{"compound": "Co2Fe2Mn", "space_group": "C2/m", "method": "MEAM (force field)", "bulk modulus K [GPa]": 190}
{"compound": "GeSi2", "space_group": "P3m1", "system": "neutral Si vacancy (site 4 of 8), 48-atom cell", "method": "r2SCAN", "calculated HOMO-LUMO energy gap ΔE_HL [eV]": 0.000}
{"compound": "MgMnS3", "space_group": "R-3", "system": "V substituting for Mn, 1 in 6", "method": "PBEsol", "net spin magnetisation per cell [Bohr magnetons]": 2, "maximum local spin moment [Bohr magnetons]": 2.564}
{"compound": "ordered In0.5Ga0.5S", "space_group": "P6_3mc", "system": "atomically thin sheet, 1 layer", "method": "optB88-vdW", "calculated bandgap [eV]": 1.94}